Σ3 (112) symmetric tilt grain boundary about the [1-10] axis in CsCl-type NiAl, with an interstitial F, 2.49 solute atoms per nm² by r2SCAN + Landauer transport (remark: this method missed its lab check on pure metals' clean boundaries; the solute changed the boundary's structure; may not be converged) => ΔRA relative to the clean boundary 0.149 fΩ m², specific resistance (resistance × area) 0.440 fΩ m², mean probability of electron backscattering at the interface 31.5 %, Landauer conductance per unit area 0.7168 ×10¹⁵ S/m²
P substituting for Sc at the Σ5 (310)[001] symmetric tilt grain boundary in L12 Al3Sc, 0.95 solute atoms per nm² by r2SCAN + Landauer transport (remark: this method missed its lab check on pure metals' clean boundaries; may not be converged) => ΔRA relative to the clean boundary 0.27 fΩ m², specific resistance (resistance × area) 2.06 fΩ m², mean probability of electron backscattering at the interface 54.4 %, Landauer conductance per unit area 0.2641 ×10¹⁵ S/m²
Ru in place of Ti at the (011) twin boundary in C54-phase TiSi2, 0.88 solute atoms per nm², with a the shortest axis and c the longest by LAK + Landauer transport (remark: the same calculation in r2SCAN missed its lab check on pure metals' clean boundaries; the solute hardly binds there; the solute's site lies off the boundary plane; may not be converged) => ΔRA relative to the clean boundary 0.399 fΩ m², specific resistance (resistance × area) 1.21 fΩ m², mean probability of electron backscattering at the interface 42.8 %, Landauer conductance per unit area 0.3526 ×10¹⁵ S/m²
Zn at the Σ3 (111)[1-10] symmetric tilt grain boundary (coherent twin) in fcc Cu, substituting for Cu, 6.02 solute atoms per nm² by r2SCAN + Landauer transport (remark: this method missed its lab check on pure metals' clean boundaries; the solute hardly binds there; the solute's site lies off the boundary plane; may not be converged) => ΔRA relative to the clean boundary 0.021 fΩ m², specific resistance (resistance × area) 0.0462 fΩ m², mean probability of electron backscattering at the interface 4.90 %, Landauer conductance per unit area 1.061 ×10¹⁵ S/m²
interstitial C at the (8 -9 1 5)/(4 -3 -1 -15) asymmetric grain boundary (86°) of hcp Ru, site ranked 2 of 84 from the most stable by a learned potential, 0.97 solute atoms per nm² by r2SCAN + Landauer transport (remark: this method missed its lab check on pure metals' clean boundaries) => ΔRA relative to the clean boundary -0.002 fΩ m², specific resistance (resistance × area) 0.812 fΩ m², R̄ (incident from (8 -9 1 5) grain) 54.2 %, R̄ (incident from (4 -3 -1 -15) grain) 60.1 %, Landauer conductance per unit area 0.7033 ×10¹⁵ S/m²
Sn substituting for Si at the (110) twin boundary in MnP-type NiSi, 2.94 solute atoms per nm² by PBEsol + Landauer transport (remark: the same calculation in r2SCAN missed its lab check on pure metals' clean boundaries; may not be converged) => ΔRA relative to the clean boundary 0.25 fΩ m², specific resistance (resistance × area) 1.40 fΩ m², mean probability of electron backscattering at the interface 46.3 %, Landauer conductance per unit area 0.3309 ×10¹⁵ S/m²
Zn on the Cu site at the (101)[010] symmetric tilt grain boundary of θ-CuAl2, 1.08 solute atoms per nm² by LAK + Landauer transport (remark: the same calculation in r2SCAN missed its lab check on pure metals' clean boundaries; a lower structure of the clean boundary exists; the solute hardly binds there; the solute's site lies off the boundary plane; may not be converged) => ΔRA relative to the clean boundary 0.020 fΩ m², specific resistance (resistance × area) 0.697 fΩ m², mean probability of electron backscattering at the interface 40.0 %, Landauer conductance per unit area 0.5739 ×10¹⁵ S/m²
Al segregated at the fcc Ir Σ5 (310)[001] symmetric tilt GB, substituting for Ir, 1.07 solute atoms per nm² by LAK + Landauer transport (remark: the same calculation in r2SCAN missed its lab check on pure metals' clean boundaries; may not be converged) => ΔRA relative to the clean boundary 0.052 fΩ m², specific resistance (resistance × area) 0.872 fΩ m², mean probability of electron backscattering at the interface 63.7 %, Landauer conductance per unit area 0.7306 ×10¹⁵ S/m²
Cl-doped Σ17(530)[001] symmetric tilt grain boundary in bcc Mo, substituting for Mo, 1.15 solute atoms per nm² by PBEsol + Landauer transport (remark: the same calculation in r2SCAN missed its lab check on pure metals' clean boundaries; may not be converged) => ΔRA relative to the clean boundary 0.041 fΩ m², specific resistance (resistance × area) 0.852 fΩ m², mean probability of electron backscattering at the interface 51.3 %, Landauer conductance per unit area 0.6020 ×10¹⁵ S/m²
Si impurity in a Σ3 [1-10](112) symmetric tilt boundary of FCC Rh, substituting for Rh, 1.41 solute atoms per nm² by LAK + Landauer transport (remark: the same calculation in r2SCAN missed its lab check on pure metals' clean boundaries; may not be converged) => ΔRA relative to the clean boundary 0.066 fΩ m², specific resistance (resistance × area) 0.413 fΩ m², mean probability of electron backscattering at the interface 49.1 %, Landauer conductance per unit area 1.188 ×10¹⁵ S/m²
Ni at the Σ3 STGB (boundary plane (111), tilt axis [1-10]) in bcc W, interstitial, 1.44 solute atoms per nm² by PBEsol + Landauer transport (remark: the same calculation in r2SCAN missed its lab check on pure metals' clean boundaries; may not be converged) => ΔRA relative to the clean boundary -0.26 fΩ m², specific resistance (resistance × area) 1.15 fΩ m², mean probability of electron backscattering at the interface 51.7 %, Landauer conductance per unit area 0.4489 ×10¹⁵ S/m²
H at the Σ11 (113)[1-10] symmetric tilt grain boundary in fcc Al, interstitial, 1.08 solute atoms per nm² by LAK + Landauer transport (remark: the same calculation in r2SCAN missed its lab check on pure metals' clean boundaries; may not be converged) => ΔRA relative to the clean boundary 0.011 fΩ m², specific resistance (resistance × area) 0.372 fΩ m², mean probability of electron backscattering at the interface 34.4 %, Landauer conductance per unit area 0.9244 ×10¹⁵ S/m²
interstitial C at the Σ11 (113)[1-10] symmetric tilt grain boundary in fluorite CoSi2, 1.07 solute atoms per nm² by r2SCAN + Landauer transport (remark: this method missed its lab check on pure metals' clean boundaries; may not be converged) => ΔRA relative to the clean boundary 0.12 fΩ m², specific resistance (resistance × area) 2.11 fΩ m², mean probability of electron backscattering at the interface 62.8 %, Landauer conductance per unit area 0.2983 ×10¹⁵ S/m²
Zn substituting for Ru at the Σ3 (112)[1-10] symmetric tilt grain boundary in CsCl-type RuAl, 4.59 solute atoms per nm² by PBEsol + Landauer transport (remark: the same calculation in r2SCAN missed its lab check on pure metals' clean boundaries; the solute changed the boundary's structure; may not be converged) => ΔRA relative to the clean boundary 1.03 fΩ m², specific resistance (resistance × area) 1.65 fΩ m², mean probability of electron backscattering at the interface 69.4 %, Landauer conductance per unit area 0.4191 ×10¹⁵ S/m²